- rhombohedral Pt₃Te₄(0001) on top of cubic KH(100): r²SCAN+rVV10 with HSE06 band edges (remark: this method failed a lab check: a barrier's change between two metals on one substrate) electron barrier 3.71 eV, hole barrier 0.793 eV
- NbSi₂/Ge(110): r²SCAN with HSE06 band edges electron barrier 0.701 eV, hole barrier -0.0480 eV
- hexagonal Ti(0001) on top of cubic AlSb(111)B: r²SCAN+rVV10 with HSE06 band edges (remark: this method failed a lab check: a barrier's change between two metals on one substrate) electron barrier 1.35 eV, hole barrier 0.201 eV [experiment: Ti on AlSb: Schottky barrier for holes 0.53 eV (p-type)]
- cubic Pt(100) on top of orthorhombic SrHfO₃(010), coincidence cell 2: r²SCAN+rVV10 with HSE06 band edges (remark: this method failed a lab check: a barrier's change between two metals on one substrate) electron barrier 3.20 eV, hole barrier 2.54 eV